{"formula": "Ba2N2F", "sg": "C2/c, No. 15", "case": "biaxial ε∥ = -1%, (001) plane", "xc": "PET-MAD-S 1.6 (machine-learned potential)", "volume [Å³ per atom]": 21.0}